Simulation summary

crystal, symmetry, system, method, remark, shortest Ca–neighbor distance in the first coordination shell [angstrom], maximum distance from Ca to its first-shell neighbors [angstrom]
CaCu₂O₂, "I4₁/amd, #141", +0.75% shear strain between [110] and [001], GGA-PBE, doubtful: the cell may not be fully relaxed, 2.270, 2.270